Computed values

- the reaction Ru(CH2CHCHCH2)(PhEt)* → Ru(CH2CHCCH2)(PhEt)* + H* on Ru(10-15) precovered with 5.9 NH per nm², 1.69 nm² cell, PhEt: ethylbenzene: harmonic transition-state theory on RPBE//rev-vdW-DF2 (remark: the layer rearranges into a higher form than its reference, and a lower one may exist; the search may have missed a lower arrangement of the layer; may be too fast, as any rise to the separated fragments isn't counted; the reactant is unbound in this method, so this means little) log10 k_fwd (s⁻¹) at 200 °C -3.3, log10 k_fwd (s⁻¹) at 300 °C -0.4, log10 k_fwd (s⁻¹) at 400 °C 1.7